[binary-encounter-Bethe (BEB) theory on Hartree-Fock orbitals with an ωB97M-V threshold] gaseous GeO, name: germanium monoxide (remark: not checked against measurements): total electron ionization cross section at 12 eV = 0.0920 Å², total electron ionization cross section at 15 eV = 0.788 Å², total electron ionization cross section at 20 eV = 1.89 Å², total electron ionization cross section at 30 eV = 3.36 Å², total electron ionization cross section at 50 eV = 4.49 Å², total electron ionization cross section at 70 eV = 4.73 Å²